DFT results

Compound  Symmetry  System  Theory  F adsorption energy (RPBE) [eV]
FeNiP  P-62m  (11-21) surface, slab: large  RPBE  -0.32